DFT results

| formula | case | functional | remark | core-level Cu 2p3/2 binding energy (from the Fermi level, calibrated to one measured line) [eV] | core-level Cu 2p3/2 binding-energy shift (relative to the substrate's own line) [eV] |
|---|---|---|---|---|---|
| bare (100)-oriented copper surface | surface Cu atom (bonded to H and 8 Cu; level with the adsorbate-free surface's top heavy atom; one of 4 alike) beside reacted HBr (split into Br (on Cu) and H (on Cu)), surface coverage 0.99 nm⁻² | PBEsol ΔSCF on r²SCAN+rVV10 geometries | other products may be lower | 932.64 | -0.17 |